Computed values

| compound | symmetry | system | functional | heat of solution of Mg on Ti's site [eV] | heat of solution of Mg on Ti's site at saturation [eV] | change of volume by one atom of Mg on Ti's site [Å³] |
|---|---|---|---|---|---|---|
| TiIrSi | Pnma | dilute Mg impurity | r2SCAN meta-GGA | -0.45 | 0.36 | 2.3 |